First-principles data

Formula; Space group; System; Method; Remark; Result
tetragonal Sr2HfSnO6; I4/m; -; PW91; -; ΔH_f -2.9 eV atom⁻¹
hexagonal YLuSc2O6; P-6m2; -; DFT (PBE); doubtful; directionally averaged hole effective mass (harmonic mean) 1.512 m_e
SnGeBi4Te8; -; 2D sheet, biaxial strain ε_∥ = +3.6%; revTPSS; -; "energy difference ΔE with respect to the unstrained lattice 16.24 meV per atom; average in-plane stress (tensile positive) 2.898 N/m"
tetragonal BaO; P4/nmm; -; optB88-vdW; -; V/N 21 Å^3/atom